Simulation summary

At the r²SCAN level, YRhIn in Pnma shows a ΔE$_{f}$ of -0.84 eV atom⁻¹.
At the r²SCAN level, Y$_{4}$PtGa$_{12}$ in Im-3m shows a ΔE$_{f}$ of -0.67 eV atom⁻¹.